Computed values

compound, system, method, remark, "film thickness from the topmost atom of the uncoated substrate to the topmost atom of the monolayer, ignoring hydrogen [Å]"
clean tungsten (110) surface, "ordered monolayer of C6H6O (R-OH → RO* + ½ H2, R = phenyl), 3.54 molecules per nm², 1 per cell", rev-vdW-DF2, this kind of calculation missed its lab check, 4.1
clean aluminum (111) surface, "ordered monolayer of the phosphonic acid C2H7O3P (R-PO(OH)2 → RPO3H* + ½ H2, R = ethyl), 4.15 molecules per nm², 2 per cell", rev-vdW-DF2, this kind of calculation missed its lab check, 4.9
bare β-Mo2N(001), "ordered monolayer of the carboxylic acid C5H10O2 (R-COOH → RCOO* + ½ H2, R = butyl), 5.54 molecules per nm², 1 per cell", rev-vdW-DF2, this kind of calculation missed its lab check; r2SCAN+rVV10's magnetism here may be an artefact, 7.1
β-Si3N4(0001) surface with 6.0 OH/nm² and 6.0 NH/nm², "ordered monolayer of the silanetriol C11H24O3Si (O-H* + R-Si(OH)3 → O-Si(OH)2R* + H2O, R = undec-10-enyl), 4 molecules per nm², 2 per cell", rev-vdW-DF2, this kind of calculation missed its lab check; the silanes aren't cross-linked, 14.3
unmodified ZrO2(001) in the monoclinic phase, "ordered monolayer of the phosphonic acid C4H11O3P (R-PO(OH)2 → RPO3H* + H*, R = butyl, H* on a surface anion), 3.73 molecules per nm², 1 per cell", rev-vdW-DF2, this kind of calculation missed its lab check, 5.7
bare NiAl(110), "ordered monolayer of the phosphonic acid C6H7O3P (R-PO(OH)2 → RPO3H* + ½ H2, R = phenyl), 3.46 molecules per nm², 2 per cell", rev-vdW-DF2, this kind of calculation missed its lab check, 6.7
clean copper (100) surface, "ordered monolayer of the alkyne C8H6 (R-C≡CH → RCC* + ½ H2, R = phenyl), 3.94 molecules per nm², 2 per cell", rev-vdW-DF2, this kind of calculation missed its lab check, 5.5
clean iridium (111) surface, "ordered monolayer of the thiol C11H22S (R-SH → RS* + ½ H2, R = undec-10-enyl), 4.49 molecules per nm², 2 per cell", rev-vdW-DF2, this kind of calculation missed its lab check, 12.9